With r²SCAN on r²SCAN+rVV10 geometries, we obtain for an N atom (bonded to 2 C and Ti; one of 2 alike) of intact adsorbed Ti(NMe2)4 on bare m-ZrO2(-111) surface (adsorbed at an areal density of 0.75/nm²) a ground-state Bader charge of N of -1.22 e, a Bader atomic charge q(N) in the core-hole final state, hole charge counted of -1.18 e, a Bader electrons gained by the adsorbate upon core-hole creation (overestimates the charge transfer) of 0.22 and a range of initial-state N 1s core-level shifts among like atoms (max − min) of 0.27 eV.
With r2SCAN, we obtain for Be on Ga's site next to O on N's site in wurtzite GaN (P63mc) (charge 0) an avg. Bader charge (3 N sites, 2.3 Å from defect center) of -1.77 e, an avg. Bader charge (2 Ga sites, 2.5 Å from defect center) of 1.66 e, a Bader charge on a single Ga atom at 2.6 Å from the defect centre of 1.66 e, a Bader charge on a single Ga atom at 3.2 Å from the defect centre of 1.61 e, an avg. Bader charge (3 Ga sites, 3.9 Å from defect center) of 1.60 e and an avg. Bader charge (4 N sites, 4.1 Å from defect center) of -1.61 e.
With r²SCAN on r²SCAN+rVV10 geometries, we obtain for an N atom (in C2H6N; bonded to 2 C, and to Si of the surface) of reacted Hf(NMe2)4 (split into C6H17HfN3 (on N and Si), H (on N) and C2H6N (on Si)) on adsorbate-free β-Si3N4(10-10) (adsorbed at an areal density of 0.76/nm²) (remark: other products may be lower) a ground-state Bader charge of N of -1.58 e, a Bader atomic charge q(N) in the core-hole final state, hole charge counted of -1.34 e and a Bader electrons gained by the adsorbate upon core-hole creation (overestimates the charge transfer) of 0.20.
With r²SCAN on r²SCAN+rVV10 geometries, we obtain for an N atom (in C4H13N2OZr; bonded to 2 C and Zr; accepting an H bond from O; one of 2 alike) of the adsorbed product of the step O-Zr(NMe2)3* + H2O → O-Zr(NMe2)2(OH)* + HNMe2 (earlier: Zr(NMe2)4 binds at O-H and loses NMe2 as HNMe2) on hydroxylated (0001) surface of hexagonal La2O3 with 10.0 OH groups per nm² (adsorbed at an areal density of 0.83/nm²) (remark: one of several forms of this termination; the surface is metastable, as it has a lower form; the product may have lower forms) a ground-state Bader charge of N of -1.30 e and a range of initial-state N 1s core-level shifts among like atoms (max − min) of 0.14 eV.
With r2SCAN, we obtain for oxygen on the nitrogen site paired with zirconium on the aluminum site in wurtzite AlN (net charge -2 e) an average Bader charge of 2 N atoms 3.0 Å from the defect center (higher-valued of 2 types at that distance) of -2.29 e, an avg. Bader charge (2 Al sites, 3.1 Å from defect center) of 2.41 e, a Bader charge on a single Al atom at 3.2 Å from the defect centre of 2.38 e, a Bader charge on a single N atom at 3.2 Å from the defect centre of -2.37 e, a Bader charge on a single N atom at 3.4 Å from the defect centre of -2.44 e and a Bader charge on a single N atom at 3.7 Å from the defect centre of -2.42 e.
Calculations on beryllium on the boron site paired with interstitial hydrogen in BN (F-43m) (net charge 0 e) with r2SCAN yield an avg. Bader charge (2 N sites, 2.7 Å from defect center) of -2.19 e, a Bader charge on a single B atom at 2.8 Å from the defect centre of 2.20 e and an avg. Bader charge (2 B sites, 2.9 Å from defect center) of 2.19 e.
With r²SCAN on r²SCAN+rVV10 geometries, we obtain for an N atom (in F2N; bonded to 2 F, and to Ge of the surface) of reacted NF3 (split into F2N (on Ge) and F (on Ge)) on Ge(100)-(2×1), with one OH and one H on each dimer, and every OH on the same side of the row (coverage 0.78 per nm²) (remark: other products may be lower; less sure, as electrons probably drifted into a level that the hole pulls down) a Bader atomic charge q(N) in the core-hole final state, hole charge counted of -0.01 e and a Bader electrons gained by the adsorbate upon core-hole creation (overestimates the charge transfer) of 0.55.
Calculations on an N atom (in C7H13N2Ti; bonded to 2 H and Ti; accepting an H bond from N, donating an H bond to N) of the adsorbed product of the step N-Ti(C5H5)(NMe2)2* + NH3 → N-Ti(C5H5)(NH2)(NMe2)* + HNMe2 (earlier: TiCp(NMe2)3 binds at N-H and loses NMe2 as HNMe2) on TiN(111) with a complete NH monolayer at the would-be N positions (adsorbed at an areal density of 1.08/nm²) with r²SCAN on r²SCAN+rVV10 geometries (remark: an idealized termination; the product may have lower forms; the hole is probably overscreened in this small cell) yield a Bader atomic charge q(N) in the core-hole final state, hole charge counted of -1.31 e and a Bader electrons gained by the adsorbate upon core-hole creation (overestimates the charge transfer) of 0.66.